Q: What does r2SCAN give for LaBi3Ni4O12 [P1]?
A: The formation energy per atom is -1.48 eV atom⁻¹.